First-principles data

According to r2SCAN+rVV10, the band of the Hf-N stretch of N bonded to two C and Hf (mixed with the rock of CH3 bonded to N; 2 modes per cell) at the reacting site after the step Hf-O-H* + Hf(NMe2)4 → Hf-O-Hf(NMe2)3* + HNMe2 (earlier: HfCl4 binds at O-H and loses Cl as HCl, then H2O replaces the grafted group's Cl with OH, releasing HCl (three times)) on α-cristobalite SiO2(101) with 4.9 single silanols per nm² (1.6 nm² cell) (remark: not checked against measurements; the product may have lower forms) has an integrated IR absorption intensity per cell, polarised along the surface normal of 75 km/mol.

According to r2SCAN, fcc Au, Σ3 (111)[1-10] symmetric tilt GB (uniaxial strain along the GB normal at 0 K with no lateral strain, 12-site bicrystal supercell, shortest dimension 2.9 Å, 14 Å between GBs, E_cut = 450 eV, zero strain at the clean bicrystal length, positive in tension) (remark: a rearranged structure's, as it has already given way in part) has a normal stress at 12% elongation of 9.0 GPa, a normal stress at 15% elongation of 9.5 GPa, a normal stress at 18% elongation of 11.7 GPa, a normal stress at 18.75% elongation of 10.2 GPa and a normal stress at 19.5% elongation of 10.1 GPa.